Calculated properties

PBEsol run on titanium nitride in Fm-3m, cubic, atomic H_ads on the (100) face, (501) vicinal slab, no reconstruction, steps ∥ [010], terraces 10.5 Å across, 1 H/8.4 Å of step, mid-terrace adsorption with 1-fold bonding to terrace N finished: height h above the ideal (unrelaxed) terrace = 1.55 Å, shortest H-N interatomic distance = 1.04 Å